Computed values

Task: estimate the transition-state theory on rev-vdW-DF2//r2SCAN+rVV10 result for the reaction O-H* + MoCl5 → O-MoCl4* + HCl on beta-Si3N4 (0001) with 6.0 OH and 6.0 NH groups per nm² (1.50 nm² surface unit cell, gas-phase pressure of 10 Pa) (remark: this method missed its lab check on sticking probabilities; a higher saddle may lie on the way; includes a surface proton's move; the slab has a lower form).
Answer: Arrhenius activation energy for reaction from the adsorbed state (250 °C) 1.43 eV and log10 of the rate constant from the adsorbed state in s⁻¹ at 250 °C -0.6

Task: estimate the transition-state theory on rev-vdW-DF2//r2SCAN+rVV10 result for the reaction O-H* + Ru(tmm)(CO)3 → O-Ru(CO)3(tmm·H)* (Ru(tmm)(CO)3 = tricarbonyl(trimethylenemethane)ruthenium) on OH-terminated amorphous HfO2 (6.7 OH nm⁻²) (1.19 nm² surface unit cell, gas-phase pressure of 10 Pa) (remark: this method missed its lab check on sticking probabilities; one patch of a glass that a learned potential made).
Answer: Arrhenius activation energy for reaction from the adsorbed state (250 °C) 1.18 eV, log10 of the rate constant from the adsorbed state in s⁻¹ at 250 °C 0.0, base-10 logarithm of the reverse rate coefficient in s⁻¹ at 250 °C 4.4 and log10(forward TOF / s⁻¹) at 250 °C, without the back reaction -7.3

Q: What does transition-state theory on r2SCAN+rVV10 give for the reaction LaCp3 → C15H14La* + H* (by C-H scission; LaCp3 = tris(cyclopentadienyl)lanthanum) on bare W(110) surface (1.13 nm² surface unit cell, gas-phase pressure of 10 Pa) (remark: this method missed its lab check on sticking probabilities; crowded by its periodic images; the adsorbed molecule has a nearly broken bond)?
A: The Arrhenius activation energy for reaction from the adsorbed state (250 °C) is 0.07 eV, the log10 of the prefactor of the reaction from the adsorbed state in s⁻¹ at 250 °C is 13.0 and the log10 of the rate constant from the adsorbed state in s⁻¹ at 250 °C is 12.4.

Task: estimate the transition-state theory on rev-vdW-DF2//r2SCAN+rVV10 result for the reaction Ru(EtCp)2 → C14H17Ru* + H* (by C-H scission; Ru(EtCp)2 = bis(ethylcyclopentadienyl)ruthenium) at a full inhibitor layer of diethyl disulfide (bound by Et2S2 → 2 C2H5S*; 2.5 per nm²), less one molecule per cell, on bare Ru(0001) surface (1.57 nm² surface unit cell, gas-phase pressure of 10 Pa) (remark: not checked against measurements; with estimated vibrations).
Answer: Arrhenius activation energy for reaction from the adsorbed state (250 °C) 0.16 eV, log10 of the rate constant from the adsorbed state in s⁻¹ at 250 °C 11.3, base-10 logarithm of the reverse rate coefficient in s⁻¹ at 250 °C 5.3 and decadic logarithm of the reaction probability per incident molecule at 250 °C 0.0

Q: What does transition-state theory on r2SCAN+rVV10 give for the reaction O-H* + MoOF4 → O-MoOF3* + HF on OH-terminated amorphous TiO2 (4.1 OH nm⁻²) (1.46 nm² surface unit cell, gas-phase pressure of 10 Pa) (remark: this method missed its lab check on sticking probabilities; one patch of a glass that a learned potential made)?
A: The Arrhenius activation energy for reaction from the adsorbed state (250 °C) is 0.57 eV, the log10 of the prefactor of the reaction from the adsorbed state in s⁻¹ at 250 °C is 12.7, the log10 of the rate constant from the adsorbed state in s⁻¹ at 250 °C is 7.2, the base-10 logarithm of the reverse rate coefficient in s⁻¹ at 250 °C is 11.4 and the decadic logarithm of the reaction probability per incident molecule at 250 °C is 0.0.

Task: estimate the transition-state theory on ωB97M-V//r2SCAN+rVV10 result for the reaction [C6H5N]H* + AlMe3 → [C6H5N]AlMe2* + CH4 (AlMe3 = trimethylaluminium) at a full inhibitor layer of aniline (bound by aniline + OH* → C6H6N* + H2O; 4.5 per nm²), less one molecule per cell, on OH-terminated amorphous Al2O3 (7.2 OH nm⁻²) (1.11 nm² surface unit cell, gas-phase pressure of 10 Pa) (remark: not checked against measurements; one patch of a glass that a learned potential made; the slab has a lower form; with estimated vibrations).
Answer: Arrhenius activation energy for reaction from the adsorbed state (250 °C) 1.04 eV, log10 of the rate constant from the adsorbed state in s⁻¹ at 250 °C -0.9, base-10 logarithm of the reverse rate coefficient in s⁻¹ at 250 °C -1.4 and decadic logarithm of the reaction probability per incident molecule at 250 °C -7.2

Task: estimate the transition-state theory on ωB97M-V//r2SCAN+rVV10 result for the reaction O-H* + TiI4 → O-TiI3* + HI on OH-terminated amorphous SiO2 (4.1 OH nm⁻²) (1.45 nm² surface unit cell, gas-phase pressure of 10 Pa) (remark: r2SCAN+rVV10 missed its lab check on sticking probabilities; a lower path may exist; one patch of a glass that a learned potential made; the slab has a lower form).
Answer: Arrhenius activation energy for reaction from the adsorbed state (250 °C) 0.51 eV, log10 of the rate constant from the adsorbed state in s⁻¹ at 250 °C 7.4, base-10 logarithm of the reverse rate coefficient in s⁻¹ at 250 °C 4.7 and decadic logarithm of the reaction probability per incident molecule at 250 °C -3.1

Task: estimate the transition-state theory on optB88-vdW//r2SCAN+rVV10 result for the reaction C2H3O2* + H2O → AcOH + OH* at a full inhibitor layer of acetic acid (bound by AcOH → C2H3O2* + ½ H2; 6.7 per nm²) on bare Cu(111) surface (1.48 nm² surface unit cell, gas-phase pressure of 10 Pa) (remark: r2SCAN+rVV10 missed its lab check on layers' densities and losses; includes a rearrangement of the surface; other bonds change too).
Answer: Arrhenius activation energy for reaction from the adsorbed state (250 °C) 0.37 eV and log10 of the rate constant from the adsorbed state in s⁻¹ at 250 °C 9.1